Calculations on Ca2Ru2B2C (C2/m) with DFT (r2SCAN) yield a spectral reflectance R(λ) at 450 nm of 43 %, a spectral reflectance R(λ) at 550 nm of 40 %, a spectral reflectance R(λ) at 633 nm of 36 % and a spectral reflectance R(λ) at 650 nm of 37 %. With DFT (r2SCAN), we obtain for Ti₂MoSi₂ (P4/mbm) a spectral reflectance R(λ) at 450 nm of 55 %, a spectral reflectance R(λ) at 550 nm of 52 %, a spectral reflectance R(λ) at 633 nm of 50 % and a spectral reflectance R(λ) at 650 nm of 50 %. With DFT (r2SCAN), we obtain for Pd₆AgAu (P4/mmm) a spectral reflectance R(λ) at 450 nm of 60 %, a spectral reflectance R(λ) at 550 nm of 64 %, a spectral reflectance R(λ) at 633 nm of 66 % and a spectral reflectance R(λ) at 650 nm of 67 %. Calculations on PdCu₅ (C2/m) with DFT (r2SCAN) yield a spectral reflectance R(λ) at 450 nm of 56 %, a spectral reflectance R(λ) at 550 nm of 63 %, a spectral reflectance R(λ) at 633 nm of 68 % and a spectral reflectance R(λ) at 650 nm of 68 %.